| Compound | Symmetry | System | Method | Mean density of states in a window of roughly ±0.2 eV centred on EF [states/eV per atom] |
|---|---|---|---|---|
| AlLa2Si | P2_1/m | (100) surface, film thickness 5.8 Å | DFT-r2SCAN | 1.268 |